Computed values

Crystal; Symmetry; Theory; Electron effective mass m_n* (density of states) [m0]; Effective conduction band density of states (300 K) [cm^-3]; Energy distance from the lowest conduction band to the next [eV]; Hole effective mass m_h* [m0]; Hole DOS mass m_dh [m0]; Effective density of states for holes at T = 300 K [cm^-3]
zinc tin trioxide (ZnSnO3); Pnma, no. 62; r²SCAN; 0.21; 2.5e+18; 3.29; 4.9; 10; 8.5e+20
FH5NO4PSn; Pnma, no. 62; r2SCAN+rVV10; 1.6; 5e+19; 0.00; 2.7; 4.7; 2.5e+20